Task: estimate the DFT (PBE) result for LiPt<sub>3</sub>CdZn<sub>3</sub> (space group P-4m2).
Answer: average DOS within approximately ±0.4 eV of the Fermi level 0.321 states/eV per atom

Q: What does Stillinger-Weber (force field) give for a (11-20)-oriented surface of ordered Cd<sub>0.4</sub>Zn<sub>0.6</sub>Se<sub>0.4</sub>Te<sub>0.6</sub> (space group R3m) (film thickness 8.7 Å)?
A: The surface energy σ is 0.69 J/m².

Task: estimate the PET-OMat-S (machine-learned potential) result for a (100)-oriented surface of GaAl<sub>2</sub>As<sub>3</sub> (space group Imm2) (film thickness 12.1 Å).
Answer: surface energy σ 0.67 J/m²

Task: estimate the r2SCAN meta-GGA result for the (010) surface of Hf2TiCN2 (space group Imm2) (9.0 Å film) (remark: doubtful: it includes the strain energy of another functional's geometry).
Answer: surface energy σ 1.63 J/m²

Task: estimate the DFT (PBE) result for a (010)-oriented surface of ordered Si<sub>0.5</sub>Ge<sub>0.5</sub> (space group Pmm2) (13.9 Å thick hydrogen-passivated film).
Answer: electron affinity χ 3.55 eV

Task: estimate the HSE06 hybrid DFT result for LiScTe<sub>2</sub> (space group R3m).
Answer: calculated E<sub>g</sub>^dir 2.688 eV

Task: estimate the DFT (PBEsol) result for a (10-10)-oriented surface of 2H-AlN (film thickness 13.5 Å).
Answer: VBM depth below vacuum 5.73 eV
When AlN (P63mc) is measured, the ionisation energy is 9.5 eV (air-exposed epitaxial film, unchanged after sputter and anneal, synchrotron ARUPS).

Task: estimate the DFT (PBEsol) result for TiTaSi4 (space group Amm2).
Answer: average DOS within approximately ±0.2 eV of the Fermi level 0.429 states/eV per atom

Task: estimate the DFT (PBEsol) result for ordered Cd<sub>0.5</sub>Zn<sub>0.5</sub>WO<sub>4</sub> (space group P2).
Answer: ΔE<sub>f</sub> -1.94 eV atom⁻¹

Task: estimate the DFT-LDA result for a (100)-oriented surface of FeCoNi (space group I4mm) (film thickness 3.7 Å).
Answer: WF 4.25 eV

Q: What does r2SCAN meta-GGA give for a (11-20)-oriented surface of Cd<sub>2</sub>PCl (space group R3m) (film thickness 6.5 Å)?
A: The VBM depth below vacuum is 5.55 eV.

Task: estimate the HSE06@PBE result for a sheet of GaTe.
Answer: VBM depth below vacuum 5.68 eV

Task: estimate the optB88-vdW result for a two-dimensional structure of ordered In<sub>0.75</sub>Ga<sub>0.25</sub>Se (space group Pm) (2-layer-thick film) (remark: doubtful).
Answer: VBM depth below vacuum 5.92 eV

Q: What does DFT (PBE) give for Li2PNbS6 (space group R3)?
A: The lattice parameter a is 6.320 Å, the lattice parameter c is 19.38 Å, the crystal density is 2.454 g cm⁻³, the mean nearest-neighbor separation is 2.182 Å and the mean separation ⟨d⟩ between lithium and its 3 closest neighbors is 2.443 Å.

Task: estimate the DFT (PBE) result for N replacing O (N<sub>O</sub>) (next to 4 Mg and 2 Zn) in ordered Mg<sub>0.75</sub>Zn<sub>0.25</sub>O (space group Pm-3m) (6.25% N doping) (remark: doubtful).
Answer: cell spin magnetic moment 0.313 μB and largest local spin magnetic moment μ<sub>spin</sub> 0.085 μB

Task: estimate the HSE06@PBE result for a (010)-oriented surface of GaAl<sub>2</sub>P<sub>3</sub> (space group Imm2) (film thickness 17.4 Å).
Answer: calculated E<sub>g</sub> 1.84 eV

Q: What does DFT (PBEsol) give for a neutral Cu vacancy (V<sub>Cu</sub>) (site 2 of 2) in kesterite-type Cu<sub>2</sub>ZnSnS<sub>4</sub> (pure-element reservoirs, 32-atom supercell)?
A: The energy of formation is 0.85 eV.

Task: estimate the r2SCAN meta-GGA result for O replacing N (O<sub>N</sub>) (site 3 of 4) in Zr<sub>3</sub>NbN<sub>4</sub> (space group I4/mmm) (6.25% O doping).
Answer: average DOS within approximately ±0.4 eV of the Fermi level 0.375 states/eV per atom

Q: What does r2SCAN meta-GGA give for a two-dimensional structure of Hf<sub>3</sub>Se<sub>5</sub>S?
A: The VBM depth below vacuum is 6.71 eV.

Task: estimate the DFT-LDA result for a two-dimensional structure of NbSn<sub>2</sub>Se<sub>6</sub> (space group C2/m) (thickness 1 layer) (remark: doubtful: it includes the strain energy of another functional's geometry).
Answer: ΔE<sub>f</sub> -0.40 eV atom⁻¹

Q: What does DFT-LDA give for a neutral O vacancy (V<sub>O</sub>) (site 1 of 2) in Sr<sub>2</sub>TiMnO<sub>6</sub> (space group I4/m) (supercell size: 40 atoms)?
A: The calculated energy gap between occupied and unoccupied states is 0.000 eV.

Q: What does DFT (PBEsol) give for the (11-20) surface of Li5Mg (space group P-6m2) (7.7 Å film)?
A: The WF is 3.11 eV.

Q: What does DFT (PBE) give for a (100)-oriented surface of NbSiAs (space group P4/nmm) (film thickness 3.5 Å)?
A: The WF is 4.28 eV.

Task: estimate the r2SCAN meta-GGA result for a two-dimensional structure of beta-GaSe (space group P6<sub>3</sub>/mmc) (thickness 1 layer) (remark: doubtful: it includes the strain energy of another functional's geometry).
Answer: ΔE<sub>f</sub> -0.69 eV atom⁻¹